Computed values

According to hybrid DFT (HSE06), CdIr$_{5}$ (P4/mmm, tetragonal) has a density of states N(E) averaged over approximately E$_{F}$ ± 0.2 eV of 0.656 states/eV per atom, a G$_{H}$ of 144.2 GPa, an isotropic Young's modulus in the Voigt–Reuss–Hill (VRH) scheme of 370.9 GPa, an elastic constant C$_{11}$ of 567.7 GPa, an elastic constant C$_{12}$ of 143.4 GPa and an elastic constant C$_{13}$ of 190.7 GPa.
According to r2SCAN+SOC, Pt$_{2}$Mo (Immm, orthorhombic) (-3% uniaxial strain along [010]) has a density of states N(E) averaged over approximately E$_{F}$ ± 0.2 eV of 0.593 states/eV per atom, an average electron speed at the Fermi level of 5.017 10⁵ m/s, an elastic strain energy of 11.57 meV atom⁻¹ and a σ$_{uniaxial}$ (tensile > 0) of -7.921 GPa.
At the hybrid DFT (HSE06) level, Al$_{4}$Se$_{3}$S$_{2}$ (C2/m, monoclinic) shows a density of states N(E) averaged over approximately E$_{F}$ ± 0.2 eV of 0.210 states/eV per atom.
According to DFT (r2SCAN), Al$_{2}$GaInN$_{3}$P (Pm, monoclinic) has a density of states N(E) averaged over approximately E$_{F}$ ± 0.2 eV of 0.032 states/eV per atom.
At the rSCAN level, AgTi$_{2}$ (I4/mmm, tetragonal) (+1% uniaxial strain along [100]) shows a density of states N(E) averaged over approximately E$_{F}$ ± 0.2 eV of 0.571 states/eV per atom, an average electron speed at the Fermi level of 3.758 10⁵ m/s, an elastic strain energy of 0.889 meV atom⁻¹ and a σ$_{uniaxial}$ (tensile > 0) of 1.208 GPa.
At the LAK level, SbBPAs (Pmm2, orthorhombic) shows a density of states N(E) averaged over approximately E$_{F}$ ± 0.2 eV of 0.164 states/eV per atom and an average electron speed at the Fermi level of 9.437 10⁵ m/s.
According to DFT (r2SCAN), Ga$_{3}$AgBa (I4mm, tetragonal) has a density of states N(E) averaged over approximately E$_{F}$ ± 0.2 eV of 0.399 states/eV per atom.
At the DFT (r2SCAN) level, NaSrBa$_{2}$ (P4mm, tetragonal) (on the lattice of Ba2SrCa) shows a density of states N(E) averaged over approximately E$_{F}$ ± 0.2 eV of 1.216 states/eV per atom, an average electron speed at the Fermi level of 2.863 10⁵ m/s, an unscreened plasma energy averaged over polarisation directions of 2.495 eV, an intraband plasma frequency ω$_{p}$ (E ∥ ab) of 2.688 eV, a free-carrier plasma energy in the c direction of 2.054 eV and a mean ρ$_{0}$ × λ over crystal directions of 27.72 10⁻¹⁶ Ω m².